First-principles data

Compound  Case  Theory  Remark  ⁶⁷Zn quadrupole coupling C_Q (eQV_zz/h) [MHz]  Electric field gradient asymmetry parameter
a-Ga-Zn-O (cation ratio Ga:Zn = 1:2)  Zn atom (neighbours O at 1.86, 1.93, 2.15 and 2.16 Å; nearest metal Zn at 2.81 Å; 3.08 Å from the defect) at interstitial H (charge +1; as a hydroxyl; nearest metals Zn at 2.4 Å, Ga at 2.4 Å, Zn at 2.5 Å, Zn at 2.7 Å and Ga at 2.9 Å)  r²SCAN  such values missed their lab check; a learned potential made the glass  -35.1  0.22